Relaxed structures from a DFT study of Cr on Si's site at the Si core of the basal 90° Shockley partial in SiC (P63mc)

They can include metastable forms and reference structures, such as a clean host or a free molecule. Learned potentials proposed many of the starting structures, and made any amorphous part.

The defect in the dipole's cell (C448CrSi447, charge -2, net moment 4 μB), relaxed in r2SCAN:
896
Lattice="19.5304 -20.1947 -1.4829 17.7455 20.1947 1.5496 0 0 12.3107" pbc="T T T"
C 7.014 -2.98 -0.083
Si 5.336 -2.254 -0.099
C 19.107 -17.97 -0.013
Si 20.9 -17.346 -0.021
C 20.986 -15.45 -0.001
C 15.69 -15.427 0.008
Si 17.458 -14.806 0.007
Si 22.776 -14.825 0.002
C 17.5 -12.909 0.022
C 22.816 -12.919 0.024
Si 15.733 -12.283 0.024
Si 21.041 -12.285 0.024
Si 26.389 -12.309 0.045
C 10.429 -10.42 0.029
C 15.736 -10.4 0.038
C 21.053 -10.389 0.039
C 26.4 -10.392 0.049
Si 13.962 -9.786 0.038
Si 19.272 -9.76 0.041
Si 24.621 -9.74 0.045
C 8.649 -7.954 0.006
Si 10.421 -7.362 0.039
C 31.82 -5.324 0.039
Si 6.937 -4.855 -0.031
Si 28.193 -4.552 0.044
C 33.746 -2.813 0.016
C 28.192 -2.573 0.032
Si 31.97 -2.145 0.015
C 13.941 -7.903 0.053
C 19.251 -7.863 0.056
C 24.619 -7.824 0.055
C 29.975 -7.822 0.053
Si 15.696 -7.262 0.059
Si 21.024 -7.227 0.057
Si 26.405 -7.164 0.056
C 10.413 -5.51 0.062
C 15.644 -5.377 0.079
C 20.969 -5.337 0.071
C 26.392 -5.245 0.062
Si 12.14 -4.822 0.082
Si 17.393 -4.728 0.079
Si 22.741 -4.684 0.071
C 12.084 -2.936 0.127
C 17.275 -2.835 0.096
C 22.62 -2.795 0.084
Si 15.482 -2.22 0.112
Si 20.796 -2.184 0.087
Si 26.249 -2.051 0.08
C 15.251 -0.334 0.138
C 20.567 -0.302 0.097
C 25.929 -0.184 0.141
Si 18.768 0.323 0.102
Si 24.094 0.384 0.106
Si 10.322 -2.41 0.155
Si 13.426 0.278 0.19
C 9.898 -0.575 0.451
C 8.311 -0.559 1.102
Si 7.892 -2.393 1.443
C 2.937 -0.318 1.425
Si 4.761 0.293 1.373
C 4.941 2.185 1.436
Si 6.778 2.769 1.441
Si 18.243 -17.335 1.53
C 23.659 -15.469 1.536
C 18.331 -15.441 1.543
Si 14.829 -14.784 1.549
Si 20.109 -14.812 1.542
Si 7.768 -7.354 1.539
C 7.781 -5.496 1.522
C 4.441 -2.876 1.453
Si 2.717 -2.213 1.46
C 34.892 -0.292 1.532
Si 36.686 0.332 1.527
Si 31.411 0.374 1.528
C 31.588 2.268 1.547
Si 33.35 2.874 1.546
C 6.821 4.678 1.496
Si 10.43 10.446 1.543
C 15.802 12.309 1.535
C 21.101 12.283 1.536
Si 17.585 12.933 1.532
Si 22.873 12.885 1.536
Si 12.245 12.977 1.533
C 17.648 14.824 1.514
C 22.911 14.763 1.514
Si 14.102 15.488 1.516
Si 19.437 15.452 1.507
C 19.561 17.349 1.479
Si 17.814 17.996 1.486
C 14.858 -12.896 1.562
C 20.153 -12.912 1.56
C 25.489 -12.942 1.577
Si 13.089 -12.281 1.563
Si 18.382 -12.285 1.563
Si 23.713 -12.291 1.568
C 13.088 -10.409 1.574
C 18.389 -10.394 1.577
C 23.727 -10.386 1.58
Si 11.313 -9.813 1.57
Si 16.612 -9.768 1.58
Si 21.943 -9.751 1.581
Si 27.292 -9.738 1.591
C 11.302 -7.948 1.579
C 16.588 -7.877 1.595
C 21.93 -7.847 1.594
C 27.298 -7.813 1.593
Si 13.054 -7.303 1.593
Si 18.352 -7.243 1.597
Si 23.71 -7.2 1.595
Si 29.082 -7.158 1.59
C 13.019 -5.427 1.617
C 18.295 -5.355 1.614
C 23.669 -5.304 1.605
C 29.099 -5.229 1.585
Si 9.544 -4.92 1.602
Si 14.753 -4.754 1.622
Si 20.055 -4.711 1.613
Si 30.936 -4.658 1.577
Si 25.453 -4.628 1.604
C 19.931 -2.82 1.625
C 31.024 -2.775 1.561
C 25.359 -2.732 1.615
Si 18.126 -2.201 1.634
Si 34.674 -2.183 1.551
Si 23.497 -2.145 1.62
Si 29.241 -2.029 1.58
C 17.913 -0.316 1.644
C 23.227 -0.271 1.632
C 29.704 -0.239 1.581
Si 21.427 0.339 1.627
C 10.509 2.085 1.646
C 15.934 2.202 1.637
C 21.246 2.231 1.615
C 26.414 2.403 1.619
Si 12.303 2.77 1.642
Si 17.7 2.837 1.622
Si 22.991 2.874 1.612
Si 28.168 2.991 1.55
C 12.236 4.673 1.599
C 17.612 4.727 1.598
C 22.919 4.762 1.593
C 28.174 4.863 1.568
Si 8.627 5.291 1.56
Si 14.02 5.333 1.596
Si 19.38 5.364 1.592
Si 24.668 5.425 1.587
Si 29.942 5.434 1.561
C 8.637 7.222 1.554
C 13.991 7.24 1.574
C 19.338 7.258 1.575
C 24.641 7.3 1.576
C 29.953 7.313 1.573
Si 12.204 7.868 1.567
Si 17.559 7.88 1.572
Si 22.871 7.891 1.573
Si 28.179 7.91 1.573
C 12.207 9.779 1.551
C 17.551 9.771 1.556
C 22.856 9.766 1.56
Si 15.777 10.409 1.551
Si 21.09 10.395 1.554
Si 26.398 10.374 1.567
C 9.559 -3.089 1.665
C 14.651 -2.861 1.65
Si 12.868 -2.262 1.675
Si 16.104 0.308 1.666
C 12.575 -0.378 1.757
Si 26.657 0.557 1.789
Si 10.705 0.185 1.889
Si 7.493 0.207 2.75
C 5.623 -0.359 2.882
Si 6.937 -4.855 3.047
C 7.014 -2.98 2.995
Si 5.336 -2.254 2.979
Si 2.076 0.321 2.974
Si 28.831 0.537 2.994
C 7.686 2.106 2.97
C 2.245 2.214 2.995
Si 4.056 2.827 2.984
Si 5.93 5.336 3.036
Si 22.072 15.421 3.045
C 16.904 17.362 3.031
C 19.109 -17.969 3.066
Si 20.901 -17.345 3.057
C 15.692 -15.425 3.086
C 20.986 -15.45 3.077
Si 17.46 -14.804 3.085
Si 22.776 -14.825 3.079
C 17.501 -12.908 3.1
C 22.816 -12.919 3.102
Si 15.734 -12.281 3.103
Si 21.041 -12.285 3.102
Si 26.389 -12.309 3.123
C 10.429 -10.418 3.107
C 15.736 -10.398 3.116
C 21.053 -10.389 3.117
C 26.4 -10.392 3.126
Si 13.962 -9.785 3.116
Si 19.272 -9.76 3.119
Si 24.62 -9.741 3.123
C 8.649 -7.953 3.084
C 13.941 -7.903 3.13
C 19.251 -7.863 3.134
C 24.617 -7.826 3.132
C 29.975 -7.821 3.131
Si 10.421 -7.361 3.117
Si 15.696 -7.262 3.137
Si 21.024 -7.227 3.135
Si 26.402 -7.165 3.133
C 10.413 -5.51 3.139
C 20.969 -5.337 3.148
C 31.82 -5.32 3.119
C 26.386 -5.25 3.139
Si 22.741 -4.685 3.147
Si 28.184 -4.556 3.125
C 33.75 -2.814 3.096
C 28.173 -2.597 3.114
Si 31.978 -2.139 3.092
C 32.277 -0.262 3.069
Si 34.048 0.346 3.076
C 34.212 2.239 3.082
C 29.008 2.401 3.092
Si 9.544 2.694 3.138
Si 30.762 2.932 3.086
C 9.528 4.628 3.117
C 14.933 4.711 3.14
C 20.272 4.738 3.133
C 25.54 4.835 3.131
C 30.813 4.815 3.1
Si 11.32 5.299 3.129
Si 16.709 5.354 3.133
Si 22.032 5.379 3.129
Si 27.301 5.457 3.107
C 11.31 7.222 3.108
C 16.67 7.252 3.114
C 21.994 7.268 3.114
C 27.293 7.325 3.112
Si 9.531 7.871 3.093
Si 14.885 7.874 3.111
Si 20.221 7.882 3.111
Si 25.52 7.907 3.113
C 9.538 9.792 3.083
C 14.883 9.772 3.093
C 20.207 9.768 3.096
C 25.511 9.772 3.106
Si 13.106 10.42 3.088
Si 18.439 10.404 3.091
Si 23.739 10.383 3.097
C 13.129 12.327 3.075
C 18.459 12.299 3.074
C 23.74 12.258 3.08
Si 14.921 12.947 3.072
Si 20.235 12.918 3.071
C 14.981 14.839 3.057
C 20.292 14.807 3.05
Si 16.78 15.467 3.051
C 15.644 -5.376 3.157
Si 12.14 -4.822 3.16
Si 17.393 -4.728 3.156
C 12.084 -2.935 3.205
C 17.275 -2.835 3.173
C 22.621 -2.794 3.157
Si 10.322 -2.409 3.232
Si 15.482 -2.22 3.19
Si 20.796 -2.183 3.162
Si 26.223 -2.058 3.166
C 15.25 -0.334 3.215
C 20.571 -0.301 3.166
Si 18.769 0.323 3.175
Si 24.037 0.366 3.194
C 13.242 2.171 3.192
C 18.6 2.216 3.161
C 23.856 2.261 3.156
Si 15.018 2.818 3.172
Si 20.356 2.85 3.152
Si 25.567 2.967 3.153
C 25.8 -0.225 3.251
Si 13.426 0.278 3.267
C 9.898 -0.575 3.529
C 8.311 -0.559 4.179
C 4.442 -2.876 4.531
Si 7.892 -2.393 4.52
Si 2.717 -2.213 4.538
C 2.937 -0.317 4.503
Si 4.761 0.293 4.451
C 4.941 2.185 4.514
Si 6.778 2.769 4.519
C 18.016 19.892 4.546
Si 18.244 -17.335 4.608
C 23.659 -15.469 4.614
C 18.331 -15.441 4.621
Si 14.83 -14.783 4.628
Si 20.109 -14.812 4.62
C 14.858 -12.895 4.64
C 20.153 -12.912 4.638
Si 13.089 -12.28 4.642
Si 18.382 -12.285 4.641
Si 23.713 -12.291 4.646
Si 11.313 -9.813 4.649
Si 7.768 -7.354 4.617
C 7.781 -5.496 4.6
C 31.009 -2.757 4.638
Si 34.677 -2.183 4.629
Si 29.215 -2.021 4.631
C 34.902 -0.291 4.614
C 29.659 -0.182 4.563
Si 36.691 0.333 4.607
Si 31.426 0.381 4.595
C 31.593 2.276 4.623
Si 33.358 2.877 4.624
Si 28.164 3.011 4.634
C 6.821 4.678 4.573
C 28.175 4.87 4.642
Si 8.627 5.291 4.638
Si 29.945 5.441 4.64
C 8.637 7.222 4.632
Si 12.204 7.868 4.645
Si 17.559 7.88 4.65
C 12.207 9.779 4.629
C 17.55 9.771 4.633
C 22.855 9.767 4.638
Si 10.43 10.446 4.621
Si 15.777 10.409 4.629
Si 21.09 10.396 4.632
Si 26.398 10.376 4.644
C 15.802 12.309 4.613
C 21.101 12.283 4.614
Si 17.585 12.933 4.61
Si 22.873 12.885 4.614
Si 12.245 12.979 4.613
C 17.648 14.824 4.592
C 22.911 14.763 4.592
Si 14.103 15.489 4.595
Si 19.437 15.452 4.585
C 19.561 17.349 4.557
Si 17.815 17.996 4.564
C 25.489 -12.942 4.654
C 13.088 -10.409 4.652
C 18.389 -10.394 4.655
C 23.726 -10.386 4.658
Si 16.612 -9.768 4.658
Si 21.943 -9.751 4.659
Si 27.292 -9.739 4.668
C 11.302 -7.948 4.657
C 16.588 -7.876 4.673
C 21.928 -7.849 4.671
C 27.298 -7.814 4.671
Si 13.054 -7.303 4.671
Si 18.352 -7.243 4.675
Si 23.708 -7.203 4.673
Si 29.082 -7.158 4.669
C 13.02 -5.426 4.695
C 18.295 -5.355 4.691
C 23.665 -5.308 4.683
C 29.097 -5.231 4.662
Si 9.544 -4.92 4.68
Si 14.753 -4.754 4.7
Si 20.055 -4.711 4.69
Si 25.448 -4.635 4.684
Si 30.929 -4.65 4.654
C 9.559 -3.089 4.743
C 14.651 -2.86 4.728
C 19.932 -2.819 4.701
C 25.345 -2.745 4.698
Si 18.126 -2.2 4.711
Si 23.487 -2.147 4.701
C 17.913 -0.316 4.719
C 23.189 -0.276 4.721
Si 16.104 0.308 4.742
Si 21.408 0.339 4.71
C 10.509 2.085 4.724
C 15.933 2.202 4.714
C 21.238 2.232 4.694
C 26.425 2.389 4.687
Si 12.303 2.77 4.719
Si 17.699 2.837 4.698
Si 22.984 2.874 4.689
C 12.236 4.673 4.677
C 17.611 4.727 4.675
C 22.915 4.763 4.67
Si 14.02 5.333 4.674
Si 19.379 5.364 4.669
Si 24.664 5.428 4.665
C 13.991 7.24 4.652
C 19.337 7.259 4.652
C 24.639 7.303 4.654
C 29.953 7.318 4.651
Si 22.869 7.892 4.651
Si 28.178 7.913 4.651
Si 12.869 -2.262 4.753
C 12.576 -0.378 4.834
Si 26.652 0.523 4.815
Si 10.705 0.185 4.967
Si 7.493 0.207 5.828
C 5.623 -0.359 5.96
C 7.686 2.106 6.048
C 19.108 -17.969 6.144
Si 20.9 -17.345 6.135
Si 6.937 -4.855 6.125
C 7.014 -2.98 6.073
Si 5.336 -2.254 6.057
C 32.264 -0.262 6.14
Si 2.077 0.321 6.053
Si 28.811 0.543 6.053
C 2.245 2.214 6.074
Si 4.056 2.828 6.062
Si 5.93 5.336 6.114
Si 14.921 12.947 6.15
Si 20.235 12.918 6.149
C 14.981 14.84 6.136
C 20.292 14.807 6.128
Si 22.072 15.421 6.123
Si 16.781 15.467 6.129
C 16.906 17.362 6.109
C 20.986 -15.45 6.155
C 15.69 -15.426 6.164
Si 17.459 -14.805 6.163
Si 22.776 -14.825 6.157
C 17.5 -12.909 6.178
C 22.816 -12.919 6.18
Si 15.734 -12.282 6.181
Si 21.041 -12.285 6.18
Si 26.389 -12.309 6.2
C 10.429 -10.419 6.185
C 15.736 -10.399 6.194
C 21.053 -10.39 6.195
C 26.4 -10.393 6.204
Si 13.962 -9.785 6.195
Si 19.272 -9.76 6.197
Si 24.62 -9.741 6.2
C 8.649 -7.954 6.162
C 13.941 -7.903 6.208
C 19.25 -7.863 6.211
C 24.617 -7.827 6.21
C 29.975 -7.822 6.208
Si 10.421 -7.362 6.195
Si 15.696 -7.262 6.215
Si 21.023 -7.228 6.213
Si 26.402 -7.166 6.211
C 10.413 -5.51 6.217
C 15.645 -5.376 6.235
C 20.967 -5.338 6.226
C 26.385 -5.252 6.217
C 31.817 -5.316 6.195
Si 12.14 -4.822 6.238
Si 17.393 -4.727 6.234
Si 22.738 -4.687 6.225
Si 28.183 -4.555 6.199
C 22.614 -2.798 6.237
C 33.746 -2.812 6.172
C 28.171 -2.591 6.182
Si 20.792 -2.183 6.241
Si 26.213 -2.056 6.238
Si 31.972 -2.141 6.171
C 20.555 -0.302 6.247
Si 34.044 0.346 6.151
C 18.596 2.216 6.24
C 34.212 2.239 6.161
C 23.854 2.261 6.229
C 29.006 2.405 6.162
Si 9.544 2.694 6.215
Si 15.018 2.818 6.25
Si 20.351 2.851 6.23
Si 30.761 2.934 6.164
Si 25.568 2.959 6.22
C 9.528 4.628 6.194
C 14.934 4.71 6.218
C 20.27 4.739 6.211
C 25.54 4.831 6.203
C 30.813 4.816 6.177
Si 11.32 5.299 6.207
Si 16.709 5.353 6.211
Si 22.029 5.381 6.206
Si 27.299 5.457 6.185
C 11.31 7.222 6.186
C 16.67 7.252 6.192
C 21.992 7.269 6.191
C 27.292 7.325 6.189
Si 9.531 7.871 6.171
Si 14.885 7.874 6.188
Si 20.22 7.883 6.189
Si 25.519 7.908 6.19
C 9.538 9.792 6.16
C 14.883 9.772 6.171
C 20.207 9.768 6.174
C 25.511 9.773 6.184
Si 13.106 10.42 6.166
Si 18.439 10.404 6.169
Si 23.739 10.383 6.175
C 13.129 12.328 6.153
C 18.459 12.299 6.151
C 23.74 12.259 6.158
C 12.084 -2.935 6.283
C 17.277 -2.835 6.251
Si 10.322 -2.41 6.31
Si 15.483 -2.219 6.268
C 15.252 -0.334 6.293
C 25.788 -0.224 6.309
Si 13.427 0.278 6.345
Si 18.762 0.323 6.255
Si 24.026 0.365 6.265
C 13.243 2.171 6.27
C 9.898 -0.575 6.606
C 8.311 -0.559 7.257
Si 4.761 0.293 7.529
C 4.442 -2.876 7.608
Si 7.892 -2.393 7.598
Si 2.717 -2.213 7.616
C 2.938 -0.318 7.582
C 29.642 -0.183 7.6
C 4.941 2.185 7.592
Si 6.778 2.769 7.597
C 19.562 17.349 7.635
Si 17.816 17.997 7.643
C 18.019 19.892 7.626
Si 18.24 -17.336 7.686
C 23.659 -15.47 7.692
C 18.329 -15.442 7.699
Si 14.825 -14.787 7.706
Si 20.108 -14.813 7.698
C 14.856 -12.899 7.717
C 20.152 -12.912 7.716
C 25.489 -12.942 7.732
Si 13.088 -12.283 7.721
Si 18.381 -12.285 7.719
Si 23.713 -12.291 7.723
C 13.088 -10.411 7.73
C 18.389 -10.395 7.733
C 23.726 -10.387 7.736
Si 11.313 -9.814 7.726
Si 16.612 -9.768 7.736
Si 21.942 -9.752 7.736
Si 27.292 -9.739 7.746
C 11.303 -7.948 7.734
C 21.928 -7.849 7.749
C 27.297 -7.814 7.749
Si 7.768 -7.354 7.695
Si 13.054 -7.303 7.749
Si 29.081 -7.158 7.746
C 7.781 -5.496 7.678
C 29.095 -5.231 7.738
Si 30.927 -4.649 7.733
C 31.006 -2.756 7.716
Si 34.674 -2.182 7.707
Si 29.21 -2.021 7.697
C 34.895 -0.291 7.691
Si 36.688 0.332 7.685
Si 31.411 0.379 7.669
C 31.588 2.274 7.699
Si 33.354 2.876 7.702
Si 28.16 3.005 7.712
C 6.821 4.678 7.651
C 22.914 4.764 7.746
C 28.174 4.865 7.718
Si 8.627 5.291 7.715
Si 19.379 5.364 7.748
Si 24.663 5.429 7.738
Si 29.943 5.439 7.719
C 8.637 7.222 7.709
C 13.991 7.24 7.73
C 19.337 7.258 7.731
C 24.639 7.303 7.729
C 29.953 7.316 7.728
Si 12.204 7.868 7.723
Si 17.559 7.88 7.728
Si 22.869 7.892 7.728
Si 28.178 7.912 7.729
C 12.207 9.779 7.706
C 17.55 9.771 7.711
C 22.855 9.767 7.716
Si 10.43 10.446 7.699
Si 15.777 10.409 7.707
Si 21.09 10.396 7.71
Si 26.398 10.375 7.722
C 15.802 12.309 7.691
C 21.101 12.284 7.691
Si 17.586 12.933 7.688
Si 22.873 12.885 7.692
Si 12.244 12.981 7.689
C 17.649 14.824 7.67
C 22.911 14.763 7.67
Si 14.102 15.49 7.672
Si 19.437 15.452 7.663
C 16.588 -7.877 7.751
Si 18.352 -7.243 7.753
Si 23.708 -7.203 7.751
C 13.02 -5.427 7.772
C 18.295 -5.355 7.769
C 23.664 -5.309 7.761
Si 9.544 -4.921 7.757
Si 14.753 -4.754 7.778
Si 20.055 -4.711 7.769
Si 25.446 -4.636 7.76
C 9.559 -3.089 7.82
C 14.651 -2.86 7.806
C 19.932 -2.819 7.782
C 25.341 -2.748 7.773
Si 12.869 -2.262 7.83
Si 18.127 -2.2 7.79
Si 23.482 -2.147 7.777
C 17.913 -0.315 7.801
C 23.173 -0.277 7.792
Si 16.105 0.309 7.822
Si 21.4 0.338 7.786
C 10.509 2.085 7.802
C 15.934 2.202 7.793
C 21.235 2.232 7.769
C 26.419 2.388 7.757
Si 12.303 2.77 7.797
Si 17.699 2.837 7.778
Si 22.98 2.876 7.762
C 12.236 4.673 7.755
C 17.611 4.727 7.754
Si 14.02 5.333 7.752
C 12.576 -0.378 7.912
Si 26.63 0.518 7.865
Si 10.706 0.185 8.045
Si 7.493 0.207 8.906
C 5.624 -0.359 9.038
Si 5.336 -2.254 9.135
Si 2.075 0.321 9.131
Si 28.79 0.519 9.135
C 7.686 2.106 9.125
Si 4.056 2.827 9.14
C 19.106 -17.97 9.221
Si 20.899 -17.346 9.213
C 20.985 -15.451 9.233
C 15.687 -15.429 9.242
Si 17.456 -14.807 9.241
Si 22.775 -14.825 9.235
C 8.649 -7.954 9.239
Si 6.937 -4.855 9.202
C 7.014 -2.98 9.15
C 33.745 -2.812 9.248
Si 31.97 -2.138 9.249
C 32.252 -0.259 9.217
Si 34.034 0.347 9.227
C 2.244 2.214 9.151
C 34.207 2.239 9.239
C 28.996 2.385 9.236
Si 30.751 2.924 9.244
Si 5.93 5.336 9.191
Si 9.531 7.871 9.249
C 9.537 9.792 9.238
C 14.882 9.772 9.249
Si 13.105 10.42 9.243
Si 18.439 10.404 9.247
C 13.129 12.328 9.23
C 18.459 12.299 9.229
C 23.74 12.258 9.236
Si 14.921 12.947 9.227
Si 20.235 12.918 9.227
C 14.981 14.84 9.212
C 20.292 14.807 9.206
Si 22.072 15.421 9.2
Si 16.781 15.467 9.206
C 16.904 17.363 9.186
C 17.499 -12.91 9.255
C 22.816 -12.919 9.258
Si 15.732 -12.284 9.259
Si 21.041 -12.286 9.258
Si 26.389 -12.309 9.278
C 10.429 -10.421 9.262
C 15.736 -10.4 9.272
C 21.053 -10.39 9.273
C 26.4 -10.393 9.282
Si 13.961 -9.786 9.272
Si 19.272 -9.76 9.275
Si 24.62 -9.741 9.278
C 13.941 -7.904 9.286
C 19.251 -7.863 9.289
C 24.617 -7.827 9.288
C 29.974 -7.821 9.286
Si 10.421 -7.362 9.272
Si 15.696 -7.262 9.292
Si 21.024 -7.227 9.291
Si 26.401 -7.166 9.289
C 10.413 -5.51 9.295
C 15.644 -5.376 9.312
C 20.969 -5.337 9.304
C 26.383 -5.252 9.295
C 31.818 -5.319 9.271
Si 12.14 -4.822 9.315
Si 17.393 -4.728 9.312
Si 22.741 -4.685 9.305
Si 28.18 -4.557 9.273
C 17.276 -2.835 9.329
C 22.619 -2.794 9.32
C 28.162 -2.599 9.251
Si 15.482 -2.219 9.346
Si 20.795 -2.182 9.322
Si 26.213 -2.058 9.306
C 20.567 -0.301 9.334
C 25.749 -0.23 9.343
Si 18.767 0.323 9.338
Si 24.008 0.369 9.327
C 13.243 2.171 9.348
C 18.599 2.216 9.319
C 23.848 2.264 9.3
Si 9.544 2.694 9.293
Si 15.018 2.818 9.328
Si 20.355 2.85 9.309
Si 25.559 2.973 9.285
C 9.528 4.628 9.272
C 14.933 4.71 9.296
C 20.272 4.739 9.29
C 25.537 4.839 9.274
C 30.809 4.809 9.254
Si 11.32 5.299 9.285
Si 16.709 5.353 9.289
Si 22.032 5.38 9.284
Si 27.302 5.451 9.265
C 11.31 7.222 9.263
C 16.67 7.252 9.27
C 21.994 7.268 9.27
C 27.293 7.321 9.266
Si 14.885 7.874 9.266
Si 20.221 7.882 9.267
Si 25.521 7.905 9.268
C 20.207 9.767 9.251
C 25.511 9.771 9.261
Si 23.739 10.382 9.253
C 12.084 -2.935 9.36
Si 10.322 -2.41 9.388
C 15.251 -0.334 9.372
Si 13.427 0.278 9.423
C 9.898 -0.575 9.684
C 8.311 -0.559 10.335
C 29.656 -0.236 10.604
Si 4.761 0.293 10.606
C 4.441 -2.876 10.686
Si 7.892 -2.393 10.676
Si 2.717 -2.213 10.693
C 2.937 -0.318 10.659
C 4.941 2.185 10.67
Si 6.778 2.769 10.674
C 6.821 4.678 10.729
C 17.648 14.824 10.748
C 22.911 14.763 10.748
Si 14.101 15.49 10.749
Si 19.437 15.452 10.74
C 19.561 17.349 10.712
Si 17.815 17.997 10.72
C 18.016 19.892 10.703
Si 18.239 -17.336 10.763
C 23.659 -15.47 10.769
C 18.329 -15.442 10.776
Si 14.82 -14.793 10.783
Si 20.107 -14.813 10.775
C 14.855 -12.902 10.795
C 20.152 -12.913 10.793
C 25.489 -12.942 10.81
Si 13.088 -12.284 10.797
Si 18.381 -12.285 10.796
Si 23.713 -12.291 10.801
C 13.088 -10.411 10.807
C 18.389 -10.395 10.811
C 23.727 -10.386 10.814
Si 11.313 -9.814 10.804
Si 16.612 -9.769 10.813
Si 21.943 -9.751 10.814
Si 27.292 -9.738 10.824
C 11.302 -7.949 10.812
C 16.589 -7.877 10.828
C 21.93 -7.848 10.827
C 27.298 -7.813 10.826
Si 7.768 -7.354 10.772
Si 13.054 -7.303 10.826
Si 18.352 -7.243 10.831
Si 23.71 -7.201 10.828
Si 29.082 -7.158 10.824
C 7.781 -5.497 10.755
C 13.019 -5.427 10.85
C 18.295 -5.355 10.847
C 23.668 -5.304 10.84
C 29.097 -5.228 10.815
Si 9.544 -4.921 10.835
Si 20.055 -4.711 10.846
Si 30.932 -4.655 10.81
Si 25.452 -4.629 10.84
C 31.015 -2.77 10.793
Si 34.672 -2.183 10.783
Si 29.224 -2.034 10.752
C 34.889 -0.292 10.767
Si 36.684 0.332 10.761
Si 31.382 0.378 10.756
Si 26.611 0.55 10.806
C 31.579 2.269 10.779
C 26.397 2.409 10.819
Si 22.989 2.875 10.842
Si 33.344 2.872 10.781
Si 28.16 2.966 10.802
C 12.236 4.673 10.832
C 17.612 4.727 10.832
C 22.918 4.762 10.825
C 28.173 4.849 10.795
Si 8.627 5.291 10.793
Si 14.02 5.333 10.829
Si 19.38 5.364 10.826
Si 24.668 5.425 10.819
Si 29.939 5.428 10.799
C 8.637 7.222 10.787
C 13.991 7.24 10.808
C 19.338 7.258 10.808
C 24.641 7.3 10.809
C 29.952 7.31 10.806
Si 12.204 7.868 10.8
Si 17.559 7.88 10.806
Si 22.871 7.891 10.806
Si 28.179 7.909 10.806
C 12.207 9.779 10.784
C 17.551 9.771 10.789
C 22.856 9.766 10.793
Si 10.43 10.446 10.777
Si 15.777 10.409 10.785
Si 21.09 10.395 10.787
Si 26.399 10.374 10.8
C 15.802 12.309 10.768
C 21.101 12.283 10.769
Si 17.585 12.933 10.765
Si 22.873 12.885 10.77
Si 12.244 12.98 10.766
Si 14.753 -4.754 10.855
C 9.559 -3.089 10.898
C 14.651 -2.861 10.883
C 19.932 -2.819 10.86
C 25.357 -2.734 10.858
Si 12.868 -2.262 10.908
Si 18.126 -2.201 10.868
Si 23.493 -2.144 10.86
C 17.913 -0.316 10.879
C 23.215 -0.271 10.888
Si 16.104 0.308 10.9
Si 21.42 0.339 10.875
C 10.509 2.085 10.879
C 15.934 2.202 10.871
C 21.244 2.232 10.851
Si 12.303 2.77 10.875
Si 17.7 2.837 10.856
C 12.576 -0.378 10.99
Si 10.705 0.185 11.122
Si 7.493 0.207 11.983
C 5.624 -0.359 12.115
Si 2.075 0.321 12.207
Cr 28.633 0.331 12.245
C 7.686 2.106 12.203
C 2.244 2.214 12.228
Si 4.056 2.827 12.217
C 32.244 -0.265 12.294
Si 34.029 0.344 12.304
C 34.206 2.237 12.315
C 28.974 2.363 12.33
Si 30.722 2.897 12.324
C 9.528 4.628 12.35
C 30.805 4.797 12.334
Si 5.93 5.336 12.269
Si 27.306 5.449 12.339
C 11.31 7.222 12.341
C 16.67 7.252 12.347
C 21.994 7.268 12.347
C 27.294 7.321 12.344
Si 9.531 7.871 12.326
Si 14.885 7.874 12.344
Si 20.221 7.882 12.345
Si 25.522 7.904 12.346
C 9.537 9.792 12.315
C 14.883 9.772 12.326
C 20.207 9.767 12.329
C 25.511 9.77 12.339
Si 13.106 10.42 12.321
Si 18.439 10.404 12.325
Si 23.74 10.382 12.33
C 13.129 12.327 12.307
C 18.459 12.299 12.307
C 23.74 12.258 12.313
Si 14.921 12.947 12.304
Si 20.235 12.918 12.304
C 14.98 14.84 12.29
C 20.292 14.807 12.283
Si 22.072 15.421 12.278
Si 16.78 15.467 12.284
C 16.903 17.363 12.264
C 13.243 2.171 12.425
C 18.601 2.216 12.396
C 23.863 2.266 12.385
Si 9.544 2.694 12.371
Si 15.018 2.818 12.406
Si 20.357 2.851 12.387
Si 25.574 2.963 12.375
C 14.933 4.711 12.373
C 20.273 4.739 12.367
C 25.544 4.832 12.36
Si 11.32 5.299 12.362
Si 16.709 5.354 12.367
Si 22.033 5.379 12.362
C 18.015 19.892 13.779
